Calculated properties

TM run on Mn₃Fe₈Si₅ (Pm-3m, No. 221) finished: spin polarization near the Fermi level = 91.59 %, largest atomic spin magnetic moment = 2.555 μ_B
MACE-MPA-0 (machine-learned potential) run on BaPtZn(11-20) surface (P-6m2, No. 187), 13.2 Å slab finished: surface energy = 0.63 J m⁻²
DFT (LDA) run on Lu₂NbVO₈ (I-4m2, No. 119) finished: conduction-band effective mass = 1.25 mₑ
DFT-r2SCAN run on LiAgScAlSe₄ (I-4, No. 82) finished: polycrystalline shear modulus in the Voigt-Reuss-Hill approximation = 12.57 GPa, Young's modulus (Voigt–Reuss–Hill average) = 34.41 GPa, c11 = 54.83 GPa, c12 = 39.10 GPa, c13 = 38.03 GPa, c33 = 53.25 GPa
HISS run on Nb3W (R-3m), (0001) surface, 3.7 Å film finished: electron work function = 3.68 eV
r²SCAN+D3(BJ)-ATM+SOC run on SrAu₃Si₂(100) surface (C2/m, No. 12), 21.9 Å slab finished: electron work function = 3.70 eV
DFT-PBEsol run on TiB(100) surface (Cmcm, No. 63), 9.8 Å slab finished: electron work function = 3.86 eV
rVV10 run on TiPdTe4 (P-3m1), Sn substituting for Ti, 1 in 4 finished: DOS near EF (about ±0.4 eV) = 0.498 states/eV per atom